Calculated properties

CaHg, (110) film, about 10 Å thick, with Cd for the outermost Hg; PBEsol+D3; DOS near EF (about ±0.2 eV) 0.762 states/eV per atom
ordered Sn₀.₂₅Ge₀.₇₅(1 1 0) surface (Pmm2), 3.5 Å film, hydrogen-capped; r2SCAN+SOC; ionization potential 5.93 eV
SnGeTe2 (C2), neutral Ge-on-Sn antisite (site 3 of 3), 36-atom cell, from the pure elements; PBEsol; defect formation energy 0.43 eV
Ru₅Ir₂Ni₃ (P3m1), Ru-site Mo (site 5 of 5), 6.67% Mo; r2SCAN; DOS near EF (about ±0.4 eV) 0.971 states/eV per atom; spin polarization around the Fermi energy -26.88 %; net spin magnetisation per cell 6.516 Bohr magnetons; largest single-site spin moment (m_max) 0.806 Bohr magnetons
MgGeP2 (I-42d), As substituting for Mg, 1 in 8; r2SCAN-L; calculated energy gap between occupied and unoccupied states 0.000 eV
TaNbCN (P3m1), C-site B, 1 in 9; PBEsol; DOS near EF (about ±0.4 eV) 0.539 states/eV per atom
Hf₃Cu₂Zn₃ (P6̄2m); r2SCAN; a-axis lattice constant 6.569 Å; c 3.570 Å
MgTi(1 0 1) surface (P4/nmm), 10.9 Å film; PBEsol+DMFT; largest long-lived d-shell local moment in the paramagnetic state 0.537 Bohr magnetons; largest equal-time local magnetic moment of any d shell 1.829 Bohr magnetons; quasiparticle mass renormalisation 1.271
Mg₄RhAg (P4/mmm), Ag-site Zn, 1 in 4; r2SCAN; a-axis lattice constant 3.246 Å; c 10.15 Å; ⟨dNN⟩ (dopant site, 8-fold coordination) 2.829 Å; ΔV_atom/V_atom -0.499 %
Li₂SrSe₂(112̄0) surface (P3̄m1), 12.9 Å film; HSE06; electron affinity χ 1.74 eV
Y3PtAl3Ge2 (P-62m), (10-10) surface, 12.0 Å film; PBEsol; E_surf 1.20 J m⁻²
Sc₂Mn₂Ga₂C(1 0 0) surface (C2/m), 8.7 Å film; PBEsol (remark: doubtful); work function Φ 3.99 eV
stannite Cu₂ZnGeSe₄, Zn-site Pt, 1 in 4; HSE06 (remark: doubtful: the cell isn't fully relaxed); calculated maximum gap around the Fermi energy 0.281 eV; calculated energy gap between occupied and unoccupied states 0.000 eV [experiment: undoped Cu2ZnGeSe4 (tetragonal): band gap = 1.63 eV]
Ga₂Ge₂O₇ (P2₁/c); HSE06; mean atomic volume 12.0 Å³/atom
ordered Hg₀.₂Zn₀.₈S₀.₈Se₀.₂(1 0 0) surface (Imm2), 7.8 Å film; mBEEF; electron affinity χ 4.20 eV
Sc₁₀SbAs₇Se₂ (Pm); r2SCAN; DOS near EF (about ±0.4 eV) 0.261 states/eV per atom; energy relative to the composition-weighted average of Sc₅Sb₄Se and Sc₅As₄Se in their I4/m forms 13.93 meV atom⁻¹